transition-state theory on HSE06-D3(BJ)//r2SCAN+rVV10 run on Ge(100)-(2×1), with one Cl on each dimer atom, etch step (*Ge)2(*GeCl)GeCl + Br2(g) → (*Ge)2GeBrCl + *GeBrCl (Br2 breaking the Ge-Ge dimer bond), 1.28 nm² cell (remark: r2SCAN+rVV10 missed its lab check on barriers; a lower path may exist) finished: log10 of the forward rate per vacant site (s⁻¹) from the gas at a reactant partial pressure of 1 Torr and 25 °C = -2.4, log10 of the forward rate per vacant site (s⁻¹) from the gas at a reactant partial pressure of 1 Torr and 250 °C = -0.5, log10 of the forward rate per vacant site (s⁻¹) from the gas at a reactant partial pressure of 1 Torr and 600 °C = 0.6, log base 10 of the per-second reaction rate constant of the adsorbed species at 25 °C = 4.1, log base 10 of the per-second reaction rate constant of the adsorbed species at 250 °C = 7.5, log base 10 of the per-second reaction rate constant of the adsorbed species at 600 °C = 9.3
transition-state theory on RPBE//r2SCAN+rVV10 run on OH-covered amorphous SiO2 (4.1 nm⁻²), etch step (*O)2SiF2 + H2O(g) → (*O)SiF2(OH) + *OH (H2O breaking the Si-O back bond), initial Si site coordination: 2 F at 1.58/1.58 Å + 2 O at 1.59/1.61 Å, A_cell = 1.45 nm² (remark: r2SCAN+rVV10 missed its lab check on barriers; one patch of a glass that a learned potential made; one site of one small amorphous model; the reference surface relaxed to a lower form; the surface is metastable, as it has a lower form) finished: base-10 logarithm of the forward rate per unoccupied site in s⁻¹, from the gas at 1 Torr, 25 °C = -14.1, base-10 logarithm of the forward rate per unoccupied site in s⁻¹, from the gas at 1 Torr, 250 °C = -7.3, base-10 logarithm of the forward rate per unoccupied site in s⁻¹, from the gas at 1 Torr, 600 °C = -3.5
transition-state theory on rev-vdW-DF2//r2SCAN+rVV10 run on H-terminated Si(110) except at the reaction site, reaction SiH2Cl2(g) → SiHCl2* + H* (dissociative adsorption; SiHCl2 goes to the Ge atom and H to the Si atom) at two bonded surface atoms (bare Si and bare Ge), 1.25 nm² simulation cell (remark: r2SCAN+rVV10 missed its lab check on barriers) finished: log10 of the rate in s⁻¹ per unoccupied site for gas-phase reactant at 1 Torr crossing the barrier at 400 °C = -0.1, log10 of the rate in s⁻¹ per unoccupied site for gas-phase reactant at 1 Torr crossing the barrier at 600 °C = 0.2, log10 of the rate in s⁻¹ per unoccupied site for gas-phase reactant at 1 Torr crossing the barrier at 800 °C = 0.4, log10 of the rate in s⁻¹ per unoccupied site for gas-phase reactant at 1 Torr crossing the barrier at 1000 °C = 0.6, log10[k(400 °C)/s⁻¹], starting from the adsorbed state = 8.4, log10[k(600 °C)/s⁻¹], starting from the adsorbed state = 9.1
transition-state theory on HSE06-D3(BJ)//r2SCAN+rVV10 with a ωB97M-V cluster correction run on silicon (100)-(2×1) with a single hydrogen on each dimer atom, etch step (*Si)2(*SiH)SiH + CF2(g) → (*Si)2SiH-CF2-*SiH (CF2 inserting into the Si-Si dimer bond), in-plane supercell area: 1.18 nm2 (remark: r2SCAN+rVV10 missed its lab check on barriers) finished: base-10 logarithm of the forward rate per unoccupied site in s⁻¹, from the gas at 1 Torr, 25 °C = -11.7, base-10 logarithm of the forward rate per unoccupied site in s⁻¹, from the gas at 1 Torr, 250 °C = -6.1, base-10 logarithm of the forward rate per unoccupied site in s⁻¹, from the gas at 1 Torr, 600 °C = -2.9, log10 of the kinetic constant in s⁻¹ for the adsorbed molecule passing over the barrier at 25 °C = -3.5
transition-state theory on HSE06-D3(BJ)//r2SCAN+rVV10 with a ωB97M-V cluster correction run on H-terminated Si(001)-(2×1) apart from the reaction site, with one C atom in the nearest equivalent top-layer site not bonded to the reaction site, reaction SiHCl3(g) → SiHCl2* + Cl* (dissociative adsorption) at the two atoms of one dimer (bare Si and bare Si), 2.36 nm² simulation cell (remark: r2SCAN+rVV10 missed its lab check on barriers) finished: log10 of the rate in s⁻¹ per unoccupied site for gas-phase reactant at 1 Torr crossing the barrier at 400 °C = 2.7, log10 of the rate in s⁻¹ per unoccupied site for gas-phase reactant at 1 Torr crossing the barrier at 600 °C = 2.4, log10 of the rate in s⁻¹ per unoccupied site for gas-phase reactant at 1 Torr crossing the barrier at 800 °C = 2.3, log10 of the rate in s⁻¹ per unoccupied site for gas-phase reactant at 1 Torr crossing the barrier at 1000 °C = 2.3, log10[k(400 °C)/s⁻¹], starting from the adsorbed state = 9.7, log10[k(600 °C)/s⁻¹], starting from the adsorbed state = 10.2
transition-state theory on RPBE//r2SCAN+rVV10 run on GaN (0001) face covered with adsorbed hydrogen, reaction NH3(g) + H* → NH2* + H2(g) (exchange with a surface group; the molecule's H atom bonds to the surface group's H atom, and the rest of the molecule stays on the surface) at a surface Ga atom, three out of four top-layer atoms carry H, 1.05 nm² simulation cell (remark: not checked against measurements) finished: log10 of the rate in s⁻¹ per unoccupied site for gas-phase reactant at 1 Torr crossing the barrier at 700 °C = 2.0, log10 of the rate in s⁻¹ per unoccupied site for gas-phase reactant at 1 Torr crossing the barrier at 900 °C = 2.4, log10 of the rate in s⁻¹ per unoccupied site for gas-phase reactant at 1 Torr crossing the barrier at 1100 °C = 2.8, log10[k(700 °C)/s⁻¹], starting from the adsorbed state = 6.6, log10[k(900 °C)/s⁻¹], starting from the adsorbed state = 7.9, log10[k(1100 °C)/s⁻¹], starting from the adsorbed state = 8.8
transition-state theory on rev-vdW-DF2//r2SCAN+rVV10 run on a-HfO2 with 6.7 F/nm², ligand transfer F* + SiBr4 → Br* + SiFBr3, which hands Br to a top Hf atom (originally bonded to 5 F and 1 O), in-plane supercell area: 1.19 nm2 (remark: r2SCAN+rVV10 missed its lab check on barriers; a higher saddle may lie on the way; one patch of a glass that a learned potential made; the barrier may be largely the molecule's release from another site; the surface is metastable, as it has a lower form) finished: base-10 logarithm of the forward rate per unoccupied site in s⁻¹, from the gas at 1 Torr, 150 °C = -4.2, base-10 logarithm of the forward rate per unoccupied site in s⁻¹, from the gas at 1 Torr, 250 °C = -3.4, base-10 logarithm of the forward rate per unoccupied site in s⁻¹, from the gas at 1 Torr, 350 °C = -2.9, log10 of the kinetic constant in s⁻¹ for the adsorbed molecule passing over the barrier at 150 °C = 1.5, log10 of the kinetic constant in s⁻¹ for the adsorbed molecule passing over the barrier at 250 °C = 3.5, log10 of the kinetic constant in s⁻¹ for the adsorbed molecule passing over the barrier at 350 °C = 4.8
transition-state theory on rev-vdW-DF2//r2SCAN+rVV10 run on amorphous Si3N4 with 4.3 NH2 and 4.3 NH per nm², etch step (*N)3SiF + H2O(g) → (*N)2SiF(OH) + *NH (H2O breaking the Si-N back bond), initial Si site coordination: 1 F at 1.59 Å + 3 N at 1.73/1.76/1.78 Å, A_cell = 1.16 nm² (remark: r2SCAN+rVV10 missed its lab check on barriers; its edge-sharing tetrahedra may be unusually reactive; one patch of a glass that a learned potential made; one site of one small amorphous model; the surface is metastable, as it has a lower form) finished: base-10 logarithm of the forward rate per unoccupied site in s⁻¹, from the gas at 1 Torr, 25 °C = -4.3, base-10 logarithm of the forward rate per unoccupied site in s⁻¹, from the gas at 1 Torr, 250 °C = -1.9, base-10 logarithm of the forward rate per unoccupied site in s⁻¹, from the gas at 1 Torr, 600 °C = -0.5, log10 of the kinetic constant in s⁻¹ for the adsorbed molecule passing over the barrier at 25 °C = -2.9, log10 of the kinetic constant in s⁻¹ for the adsorbed molecule passing over the barrier at 250 °C = 3.2, log10 of the kinetic constant in s⁻¹ for the adsorbed molecule passing over the barrier at 600 °C = 6.4
transition-state theory on RPBE//r2SCAN+rVV10 run on H-covered GaP(001), 2×2 reconstructed, reaction In(CH3)3(g) + H* → In(CH3)2* + CH4(g) (exchange with a surface group; the molecule's C atom bonds to the surface group's H atom, and the rest of the molecule stays on the surface) at a surface P atom, every dimer bearing a single H, lateral cell area of 1.18 nm² (remark: not checked against measurements) finished: log10 of the rate in s⁻¹ per unoccupied site for gas-phase reactant at 1 Torr crossing the barrier at 400 °C = -5.0, log10 of the rate in s⁻¹ per unoccupied site for gas-phase reactant at 1 Torr crossing the barrier at 550 °C = -4.1, log10 of the rate in s⁻¹ per unoccupied site for gas-phase reactant at 1 Torr crossing the barrier at 700 °C = -3.4
transition-state theory on rev-vdW-DF2//r2SCAN+rVV10 run on otherwise hydrogen-terminated diamond(111), reaction H(g) + CH3* → CH2* + H2(g) (abstraction by a radical) at a surface C atom, neighbouring C capped by H, 0.88 nm² simulation cell (remark: r2SCAN+rVV10 missed its lab check on barriers) finished: log10 of the rate in s⁻¹ per unoccupied site for gas-phase reactant at 1 Torr crossing the barrier at 700 °C = 4.7, log10 of the rate in s⁻¹ per unoccupied site for gas-phase reactant at 1 Torr crossing the barrier at 900 °C = 4.8, log10 of the rate in s⁻¹ per unoccupied site for gas-phase reactant at 1 Torr crossing the barrier at 1100 °C = 4.9
transition-state theory on ωB97M-V//r2SCAN+rVV10 run on F-terminated wurtzite ZnO(10-10) with 11.9 F/nm², ligand transfer F* + HCOOH → HCOO* + HF, which hands HCOO to a top Zn atom (originally bonded to 4 F and 1 O), in-plane supercell area: 1.34 nm2 (remark: r2SCAN+rVV10 missed its lab check on barriers; a lower path may exist; the products lie above the transition state; the surface is metastable, as it has a lower form) finished: base-10 logarithm of the forward rate per unoccupied site in s⁻¹, from the gas at 1 Torr, 350 °C = 4.7, log10 of the kinetic constant in s⁻¹ for the adsorbed molecule passing over the barrier at 150 °C = 6.2, log10 of the kinetic constant in s⁻¹ for the adsorbed molecule passing over the barrier at 250 °C = 7.4, log10 of the kinetic constant in s⁻¹ for the adsorbed molecule passing over the barrier at 350 °C = 8.2
transition-state theory on r2SCAN+rVV10 run on monolayer h-BN, etch step ClF3(g) → ClF2 (near the surface, with no covalent bond to it) + F (on 1 B), where the ClF2 is held as an anion (ClF3 breaking its Cl-F bond), 1.35 nm² cell (remark: not checked against measurements; a spin crossing wasn't calculated) finished: log10 of the forward rate per vacant site (s⁻¹) from the gas at a reactant partial pressure of 1 Torr and 25 °C = -3.7, log10 of the forward rate per vacant site (s⁻¹) from the gas at a reactant partial pressure of 1 Torr and 250 °C = -1.2, log10 of the forward rate per vacant site (s⁻¹) from the gas at a reactant partial pressure of 1 Torr and 600 °C = 0.4, log base 10 of the per-second reaction rate constant of the adsorbed species at 25 °C = 1.0, log base 10 of the per-second reaction rate constant of the adsorbed species at 250 °C = 6.2, log base 10 of the per-second reaction rate constant of the adsorbed species at 600 °C = 8.9